NbTiSi4 in No. 38 was studied in SevenNet-0 (machine-learned potential) (remark: without LO-TO splitting), where its highest zone-center phonon equals 343 cm⁻¹.